Computed values

[r²SCAN+rVV10] polar orthorhombic (Pca21) HfO2 with Ca on 6.25% of the cation sites and Nb on 12.5% of the cation sites, stress-free, one quasi-random Hf26Nb4Ca2O64 cell: effective coordination number of Nb = 6.3, mean bond length of Nb = 2.038 Å, effective coordination number of Hf = 6.7, mean bond length of Hf = 2.128 Å, effective coordination number of Ca = 6.8, mean bond length of Ca = 2.291 Å